Calculated properties

Au substituting for Si in quartz (SiO2) [P3_221] (dopant: Au, 16.7%) was studied in AK13, where its net spin magnetisation per cell equals 1 μB and its maximum spin magnetic moment on a single atom equals 0.273 μB. Ge substituting for Al in KAlSiO4 [I-4] (1/4 substitution) was studied in PBEsol, where its net spin magnetisation per cell equals 1 μB and its maximum spin magnetic moment on a single atom equals 0.271 μB.